Calculated properties

Ag2SiSe3 (P21/c, no. 14), uniaxial strain ε = -2.4% along [010] / PET-OMat-S (machine-learned potential) / frequency of the lowest Γ-point optical mode (negative values denote imaginary frequencies) 19.79 cm⁻¹
BaMgTe2 (P4/mmm) / HSE (remark: doubtful: the cell and its end members may not have kept one structure) / E_mix (ref. BaTe and MgTe, both Fm-3m) 256.8 meV/atom
PtGe2 (Fm-3m) / SevenNet-l3i5 (machine-learned potential) / highest Gamma-point phonon wavenumber of the calculated cell 181.9 cm⁻¹
Zr6Si2P (P-62m) / PET-MAD-S 1.6 (machine-learned potential) / B_0 113 GPa